DFT results

| Crystal | Symmetry | Case | Method | Result |
|---|---|---|---|---|
| Gd<sub>2</sub>B<sub>3</sub>C<sub>2</sub> | Cmmm | - | DFT-PBEsol | longest distance from C to its first shell of neighbours 1.533 Å |
| Co<sub>3</sub>Cu<sub>2</sub>AgSb<sub>6</sub> | R-3 | in the unit cell of Co<sub>3</sub>AgPd<sub>2</sub>Sb<sub>6</sub> | r²SCAN+rVV10 | density of states within about 0.4 eV of the Fermi level 0.577 states/eV per atom |
| Ga<sub>2</sub>Al<sub>4</sub>AsSb<sub>5</sub> | P3m1 | - | DFT-PBEsol | lowest optical phonon at the zone centre (negative if imaginary) 31.56 cm⁻¹ |
| ZnSc<sub>2</sub>GeN<sub>4</sub> | I-42m | - | DFT-PBEsol | elastic Debye temperature 464.8 K |
| YSc<sub>2</sub>In<sub>3</sub>N<sub>6</sub> | Cm | - | PET-MAD-S 1.6 (machine-learned potential) | formation energy -1.02 eV/atom |
| LaH2Br | R-3m | - | r²SCAN+D3(BJ) | mean electron effective mass 2.42 m_e |
| In<sub>2</sub>CaGe | Fm-3m | - | HSEsol | volume 24.9 Å³/atom |
| PdAuBi<sub>2</sub> | P-3m1 | P = 2 GPa | WC | volume 23.6 Å³/atom |